Simulation summary

Compound, Case, Functional, Remark, Result
monolayer MoSe2 on a polar monolayer of α-In2Se3-type Ga2Se3, "2×2 on √3×√3 cells, rotated by 30°, the polar layer strained to fit, as the polar layer's dipole switches from away from MoSe2 to toward it", rev-vdW-DF2, not checked against measurements, area-normalized energy change 1.19 meV Å⁻²; change in the vacuum electrostatic potential offset V_top − V_bottom 2.067 V; average ESP shift at MoSe2 sites relative to polar-layer sites 0.975 V
InGaZnO4 in the amorphous phase, "In atom (bonded to 5 O; 3.60 Å from the defect) at an O vacancy holding two H (charge 0; as two H on metals; the missing O was bonded to 2 In, 1 Ga and 1 Zn; nearest metals Ga at 2.1 Å, In at 2.2 Å, Zn at 2.3 Å, In at 2.5 Å and Zn at 3.2 Å)", r2SCAN, not checked against measurements; a learned potential made the glass; with the core hole its sign may differ, initial-state contribution to the In 1s binding energy shift from the average over In atoms in the defect-free film 0.51 eV; initial-state ΔBE(In 1s) vs. the same atom without the defect -0.07 eV